[HSE06] β-Mo2BaTeO9(001) surface, Ba-terminated, with O beneath, from the bulk band edges: valence band maximum below the vacuum level = 6.48 eV
[HSE06] HoOF (space group R-3m), (01-12) surface, ending in OF over Ho, from the bulk band edges (remark: 4f levels left out): valence band maximum below the vacuum level = 7.65 eV
[HSE06] Sb4(P2Se6)3 (space group P21/c), (10-4) surface, ending in Se over Se and Se, from the bulk band edges: valence band maximum below the vacuum level = 6.16 eV
[HSE06] MgZn2Se3 (magnesium zinc selenide) (space group Cc), (010) slab, Zn2Se2-terminated, with MgZnSe2 beneath, from the bulk band edges: valence band maximum below the vacuum level = 6.59 eV
[HSE06] BaCaMgF6 (barium calcium magnesium fluoride) (space group P-31c), (10-11) slab, terminated by F (out of BaF2), with Mg and F beneath, from the bulk band edges: valence band maximum below the vacuum level = 9.94 eV
[r2SCAN+rVV10] β-SeO2(010) surface, O-terminated, with SeO beneath, from the bulk band edges: valence band maximum below the vacuum level = 8.66 eV
[r²SCAN] AgPS(100) surface (space group Pnma), S-terminated, with Ag beneath, from the bulk band edges: valence band maximum below the vacuum level = 4.63 eV
[HSE06] selenate jarosite KFe3Se2O14H6(01-12) surface, terminated by 2 O, with 2 H beneath, from the bulk band edges: valence band maximum below the vacuum level = 7.77 eV
[HSE06] La3Os2O10 (space group C2/m), (001) surface, ending in Os over 2 O, O, O, 2 La, O, O, 2 O, Os and O, from the bulk band edges: valence band maximum below the vacuum level = 7.04 eV
[HSE06] InMoO4 (indium molybdenum oxide) (space group P-3m1), (01-12) slab, terminated by 2 O, with O beneath, from the bulk band edges: valence band maximum below the vacuum level = 7.35 eV
[r2SCAN+U] Ba3MnNb2O9 (barium manganese niobium oxide) (space group P-3m1), (0001) slab, terminated by half a layer of Mn, with Ba beneath, from the bulk band edges: valence band maximum below the vacuum level = 3.11 eV
[r2SCAN+U] Sr3MnSi2O8 (space group P-3m1), (11-20) surface, ending in 2 O over Sr3MnSi2O4, from the bulk band edges: valence band maximum below the vacuum level = 5.36 eV